First-principles data

## Au2S [Cmcm]
r²SCAN results
electron band mass: 0.23 m₀

## Y2CTe [R-3m]
r²SCAN results
absorptive part of the interband relative permittivity at 3 eV: 4.6
absorptive part of the interband relative permittivity at 5 eV: 9.9

## C7H6BrN3O [P-1]
r²SCAN+rVV10 results
electron band mass: 3.60 m₀

## CaFeAuP [P4/nmm]
r²SCAN results
volume per atom: 18.7 A^3/atom